First-principles data

GGA-PBE gives the W-Cr compound W₂Cr (P3̄m1) a mean atomic volume of 15.1 Å^3/atom.
PET-OMAD-S (machine-learned potential) gives HgZnSiS4 (I-4) a mean atomic volume of 22.0 Å^3/atom.
GGA-PBEsol gives PtNi5Ge2Si4 (Pm) (+1.5% biaxial strain in the (010) plane) a mean atomic volume of 12.5 Å^3/atom.
rev-vdW-DF2 predicts that SnGeSe₂ (Pmn2₁) has a mean atomic volume of 25.3 Å^3/atom.
PW91 gives AuSbS2 (P3m1) (at 2 GPa) a mean atomic volume of 25.7 Å^3/atom.
r²SCAN gives AlGa₂AsSb₂ (P3m1) (+0.5% equibiaxial strain in (0001)) a mean atomic volume of 27.2 Å^3/atom.
GGA-PBE gives Ge₂Sb₂S₂Te₃ (Cm) (pressurized to 4 GPa) a mean atomic volume of 26.5 Å^3/atom.
GGA-PBE gives Ti₃CN₂ (P2₁/m) (-3% equibiaxial strain in (001)) a mean atomic volume of 9.4 Å^3/atom.
GGA-PBEsol gives Ge7Se6Te (C2/m) a mean atomic volume of 22.1 Å^3/atom.
MACE-MPA-0 (machine-learned potential) predicts that La2Ru6InSi3 (Pmm2) (-3% uniaxial strain along [001]) (remark: doubtful: it relaxed to a cell whose proportions differ from the given one's by over 8%) has a mean atomic volume of 18.1 Å^3/atom.
PET-OMAD-S (machine-learned potential) gives zirconium titanium nitride (ZrTi₆N₇) (R3̄m) a mean atomic volume of 9.6 Å^3/atom.
vdW-DF gives MgSO (R3m) (-0.8% biaxial strain in the (0001) plane) a mean atomic volume of 15.5 Å^3/atom.